Simulation summary

r2SCAN predicts that CaAuGa3 (Cmcm) has a maximum ρλ over the transport axes of 15.9 ×10⁻¹⁶ Ω m².
r²SCAN+rVV10 predicts that TlHg6Se4Br5 (I4/m) has a mean energy of the filled selenium 4p states measured from the valence band edge of -2.42 eV, a number of 4p electrons per bromine atom in filled states of 5.6 and a mean energy of the filled bromine 4p states measured from the valence band edge of -1.32 eV.